r2SCAN+rVV10 with HSE06 band edges gives Pnma NaMgF3(001) on Pnma GdAlO3(001) (remark: 4f levels left out) a VBO (NaMgF3 relative to GdAlO3) of -3.32 eV and a CBO (NaMgF3 relative to GdAlO3) of -0.550 eV.
r2SCAN+rVV10 with HSE06 band edges predicts that Fm-3m GeTe(110) on Pca21 HfO2(110) has a VBO (GeTe relative to HfO2) of 3.65 eV and a CBO (GeTe relative to HfO2) of -2.10 eV.
r2SCAN+rVV10 with HSE06 band edges gives the tetragonal ZnF2(100)/cubic CaTe(100) heterointerface, lattice match 2 a VBO (ZnF2 relative to CaTe) of -4.02 eV and a CBO (ZnF2 relative to CaTe) of 0.105 eV.
r2SCAN+rVV10 with HSE06 band edges predicts that F-43m ZnS(110) on Fm-3m CaF2(110) has a VBO (ZnS relative to CaF2) of 3.96 eV and a CBO (ZnS relative to CaF2) of -2.13 eV.
r2SCAN+rVV10 with HSE06 band edges predicts that I-42d CuAlS2(101) on Pm-3m LaAlO3(110), fit 2 has a VBO (CuAlS2 relative to LaAlO3) of 2.56 eV and a CBO (CuAlS2 relative to LaAlO3) of 0.824 eV.
r2SCAN+rVV10 with HSE06 band edges gives the hexagonal BeO(10-10)/paraelectric BaAl2O4(10-10) heterointerface, lattice match 2 a VBO (BeO relative to BaAl2O4) of -0.264 eV and a CBO (BeO relative to BaAl2O4) of 3.70 eV.
r2SCAN+rVV10 with HSE06 band edges predicts that P3221 SiO2(10-10) on Cmce KO(111) has a VBO (SiO2 relative to KO) of -3.92 eV and a CBO (SiO2 relative to KO) of -0.298 eV.
r2SCAN+rVV10 with HSE06 band edges gives the cubic InSb(110)/rhombohedral InF3(01-12) heterointerface a VBO (InSb relative to InF3) of 5.52 eV.
r2SCAN+rVV10 with HSE06 band edges gives Fd-3m Si(110) on Pmc21 ScAlN2(110) [wurtzite (10-10)], fit 2 a VBO (Si relative to ScAlN2) of 1.91 eV and a CBO (Si relative to ScAlN2) of -1.18 eV.
r2SCAN+rVV10 with HSE06 band edges gives the orthorhombic Ca2Si(100)/orthorhombic SrCaSi(100) heterointerface a VBO (Ca2Si relative to SrCaSi) of 0.208 eV and a CBO (Ca2Si relative to SrCaSi) of 0.0430 eV.
r2SCAN+rVV10 with HSE06 band edges gives the PbFCl-type BaHBr(001)/cubic Si(100) heterointerface, lattice match 2 a VBO (BaHBr relative to Si) of -1.84 eV and a CBO (BaHBr relative to Si) of 1.13 eV.
r2SCAN+rVV10 with HSE06 band edges gives the hexagonal BeO(11-20)/orthorhombic GeS(100) heterointerface, lattice match 2 a VBO (BeO relative to GeS) of -3.32 eV and a CBO (BeO relative to GeS) of 4.58 eV.
r2SCAN+rVV10 with HSE06 band edges gives the monoclinic ZnSiO3(100)/TiO2(101) (P42/mnm) heterointerface a VBO (ZnSiO3 relative to TiO2) of -1.41 eV and a CBO (ZnSiO3 relative to TiO2) of 0.761 eV.
r2SCAN+rVV10 with HSE06 band edges gives the hexagonal MoTe2(0001)/tetragonal PtS(110) heterointerface, lattice match 3 a VBO (MoTe2 relative to PtS) of 0.202 eV and a CBO (MoTe2 relative to PtS) of -0.156 eV.
r2SCAN+rVV10 with HSE06 band edges gives the cubic Xe(111)/orthorhombic Ca2SnO4(010) heterointerface a VBO (Xe relative to Ca2SnO4) of -2.03 eV and a CBO (Xe relative to Ca2SnO4) of 0.463 eV.
r2SCAN+rVV10 with HSE06 band edges gives the cubic AlP(110)/M'-GdTaO4(010) heterointerface, lattice match 2 (remark: 4f levels left out) a VBO (AlP relative to GdTaO4) of 3.71 eV and a CBO (AlP relative to GdTaO4) of 0.377 eV.
r2SCAN+rVV10 with HSE06 band edges gives P3221 SiO2(10-10) on Pmc21 AlInN2(010) [wurtzite (10-10)] a VBO (SiO2 relative to AlInN2) of -2.37 eV and a CBO (SiO2 relative to AlInN2) of 2.98 eV.
r2SCAN+rVV10 with HSE06 band edges gives the rock-salt LiF(100)/tetragonal BiOBr(001) heterointerface, lattice match 2 a VBO (LiF relative to BiOBr) of -1.84 eV and a CBO (LiF relative to BiOBr) of 7.22 eV.
r2SCAN+rVV10 with HSE06 band edges predicts that P21/c La2SiO5(010) on P63/mmc MoS2(0001) has a VBO (La2SiO5 relative to MoS2) of -1.32 eV and a CBO (La2SiO5 relative to MoS2) of 3.47 eV.
r2SCAN+rVV10 with HSE06 band edges gives the rhombohedral BaSiF6(10-10)/monoclinic SrGeO3(10-1) heterointerface a VBO (BaSiF6 relative to SrGeO3) of -2.65 eV and a CBO (BaSiF6 relative to SrGeO3) of 2.39 eV.
r2SCAN+rVV10 with HSE06 band edges predicts that the half-Heusler LiZnN(110)/cubic Sc2O3(110) heterointerface has a VBO (LiZnN relative to Sc2O3) of 2.32 eV and a CBO (LiZnN relative to Sc2O3) of -1.47 eV.
r2SCAN+rVV10 with HSE06 band edges predicts that I41/amd TiO2(101) on R-3 MgTiO3(01-12) has a VBO (TiO2 relative to MgTiO3) of 0.578 eV and a CBO (TiO2 relative to MgTiO3) of -1.10 eV.
r2SCAN+rVV10 with HSE06 band edges predicts that Fm-3m RbBr(100) on Fm-3m HoN(100) (remark: 4f levels left out) has a VBO (RbBr relative to HoN) of -3.57 eV and a CBO (RbBr relative to HoN) of 0.965 eV.
r2SCAN+rVV10 with HSE06 band edges predicts that the rhombohedral MoS2(0001)/hexagonal ZnO(0001)A heterointerface has a VBO (MoS2 relative to ZnO) of 0.119 eV and a CBO (MoS2 relative to ZnO) of -0.992 eV.